Simulation summary

Compound, Space group, Case, Functional, Result
AlGa2InMn2, Amm2, -, BEEF-vdW, density of states within about 0.4 eV of the Fermi level 0.563 states/eV per atom; spin polarisation near the Fermi level -13.40 %; largest spin moment on one atom 1.707 μB
PtSiTa, Pnma, -, MS-B86bl, density of states within about 0.4 eV of the Fermi level 0.507 states/eV per atom
CoIn2, Fddd, at 10 GPa, DFT-LDA, density of states within about 0.4 eV of the Fermi level 0.872 states/eV per atom
As2Bi2Hf3Ti, P-3m1, "P-3m1 ordering, 50% unlike pairs", HSE06 hybrid DFT, density of states within about 0.4 eV of the Fermi level 0.275 states/eV per atom
Sc2AuIn8, P4/mmm, -, r2SCAN+rVV10, density of states within about 0.4 eV of the Fermi level 0.402 states/eV per atom
Ca3In3MgSr, R-3m, "R-3m ordering, 50% unlike pairs", HSE03, density of states within about 0.4 eV of the Fermi level 0.451 states/eV per atom
URuGa5, P4/mmm, -, DFT (PBEsol), density of states within about 0.4 eV of the Fermi level 0.838 states/eV per atom; largest spin moment on one atom 1.629 μB
AsPSe8Ti2, C2/m, -1.2% biaxial strain parallel to (001), DFT-LDA, density of states within about 0.4 eV of the Fermi level 0.403 states/eV per atom